formula & symmetry & case & method & remark & result \\
\hline
orthorhombic Pt$_6$Cu$_5$As & Immm, No. 71 & (001) facet, 17.6 Å slab & r²SCAN & - & density of states N(E) averaged over approximately E$_F$ ± 0.2 eV 0.439 states/eV per atom \\
monoclinic Sr$_2$AgAl & P2$_1$/m, No. 11 & (010) facet, 11.6 Å slab & HSE06 & - & density of states N(E) averaged over approximately E$_F$ ± 0.2 eV 0.487 states/eV per atom \\
tetragonal Pt$_5$NiCu$_4$ & P4/mmm, No. 123 & (110) facet, 7.7 Å slab & PBEsol & - & density of states N(E) averaged over approximately E$_F$ ± 0.2 eV 1.077 states/eV per atom; electron spin polarization in an energy window around E$_F$ -26.19 %; maximum site-projected spin moment 0.807 Bohr magnetons \\
L21 ScPt$_2$In & - & (110) facet, 11.5 Å slab & r²SCAN & doubtful & density of states N(E) averaged over approximately E$_F$ ± 0.2 eV 0.434 states/eV per atom \\
Y2ScZr3N6 & C2/m & (010) surface, 4.9 Å film & r2SCAN+SOC & - & density of states N(E) averaged over approximately E$_F$ ± 0.2 eV 0.426 states/eV per atom \\
cubic Nb$_4$SbSe$_8$ & F$\bar{4}$3m, No. 216 & (001) facet, 15.8 Å slab & r2SCAN+D3(BJ) & - & density of states N(E) averaged over approximately E$_F$ ± 0.2 eV 0.419 states/eV per atom \\
Sc$_2$AsSe & - & (11$\bar{2}$0)-cut slab, approximately 10 Å thick, {110} in cubic notation, with lutetium replacing the outermost scandium & HSE06 & - & density of states N(E) averaged over approximately E$_F$ ± 0.2 eV 0.342 states/eV per atom \\
NiAuIn2 & P-3m1 & (11-20) surface, 8.3 Å film & HISS & - & density of states N(E) averaged over approximately E$_F$ ± 0.2 eV 0.299 states/eV per atom \\
cubic Cr & Pm$\bar{3}$n, No. 223 & (001) facet, 12.9 Å slab & vdW-DF3-opt2 & - & density of states N(E) averaged over approximately E$_F$ ± 0.2 eV 1.087 states/eV per atom \\
Mg6Ga2N & Fm-3m & - & rev-vdW-DF2 & - & density of states N(E) averaged over approximately E$_F$ ± 0.2 eV 0.421 states/eV per atom \\
orthorhombic HfZn$_2$Ga$_2$ & Cmcm, No. 63 & (001) facet, 7.7 Å slab & HSE06 & - & density of states N(E) averaged over approximately E$_F$ ± 0.2 eV 0.355 states/eV per atom \\
orthorhombic ScPdSi & Pnma, No. 62 & (001) facet, 14.9 Å slab & MS0 & - & density of states N(E) averaged over approximately E$_F$ ± 0.2 eV 0.653 states/eV per atom \\
Sc3Pt2 & - & (10-10) film, about 12 Å thick, with Ag for the outermost Pt & WC+SOC & - & density of states N(E) averaged over approximately E$_F$ ± 0.2 eV 0.950 states/eV per atom \\
YPd2Ga & - & (100) film, about 7 Å thick, with Al for the outermost Ga & BEEF-vdW & - & density of states N(E) averaged over approximately E$_F$ ± 0.2 eV 0.659 states/eV per atom \\
AuCu4 & I4/m & - & r2SCAN+SOC & - & density of states N(E) averaged over approximately E$_F$ ± 0.2 eV 0.286 states/eV per atom \\
hexagonal Ni$_2$SnSb & P$\bar{6}$m2, No. 187 & (11$\bar{2}$0) facet, 7.8 Å slab & LDA & - & density of states N(E) averaged over approximately E$_F$ ± 0.2 eV 0.756 states/eV per atom \\
trigonal Pd$_2$Cu$_7$ & P$\bar{3}$1m, No. 162 & (0001) facet, 12.5 Å slab & HSE06 & - & density of states N(E) averaged over approximately E$_F$ ± 0.2 eV 0.237 states/eV per atom \\
tetragonal FeZn & P4/mmm, No. 123 & (110) facet, 10.7 Å slab & r²SCAN & - & density of states N(E) averaged over approximately E$_F$ ± 0.2 eV 0.564 states/eV per atom; maximum site-projected spin moment 2.778 Bohr magnetons \\
TiVSnS6 & R3 & sheet, 1 layer & LDA & - & density of states N(E) averaged over approximately E$_F$ ± 0.2 eV 0.325 states/eV per atom \\
V3CoNi2Si3 & P3m1 & (11-20) surface, 5.6 Å film & r2SCAN+rVV10 & - & density of states N(E) averaged over approximately E$_F$ ± 0.2 eV 0.858 states/eV per atom \\
LaSb & - & (110)-cut slab, thickness ≈ 15 Å & PBEsol+SOC & doubtful & density of states N(E) averaged over approximately E$_F$ ± 0.2 eV 0.472 states/eV per atom \\
SrMgPd & - & (100)-cut slab, t ≈ 8 Å, outermost Pd atoms replaced with Au & SCAN+rVV10 & doubtful & density of states N(E) averaged over approximately E$_F$ ± 0.2 eV 0.520 states/eV per atom \\
Ta6Mo5Co & Immm & (001) surface, 20.2 Å film & WC & - & density of states N(E) averaged over approximately E$_F$ ± 0.2 eV 0.745 states/eV per atom \\
Ti2NbSb & - & (110) film, about 10 Å thick (on the ordered crystal's own axes), with Bi for the outermost Sb & r²SCAN & - & density of states N(E) averaged over approximately E$_F$ ± 0.2 eV 0.837 states/eV per atom \\